Calculations on the SiCl3⁺ + NCO + 2e⁻ channel in electron ionization of gas-phase SiCl3(NCO) with ωB97M-V//ωB97X-D3(BJ) (remark: not checked against measurements) yield a reaction threshold energy from thermochemistry at 0 K of 12.86 eV.
With PBE0-D3(BJ) on r2SCAN+rVV10 geometries, we obtain for one H2 molecule in Ga2O3 in the amorphous state (diffusion bottleneck of a single cell, in an Ga4O4 ring, centered 1.56 Å from the closest atom of the guest-free glass, closest contact d(H–O) = 1.94 Å) (remark: not checked against measurements; a learned potential made the glass; for the intact gas, which may also react with the glass) a bottleneck energy of the easiest permeation path through the glass, relative to the permeant in vacuum of 1.87 eV and an energy barrier for diffusion along the easiest path through the glass (highest point minus lowest-energy site) of 1.86 eV.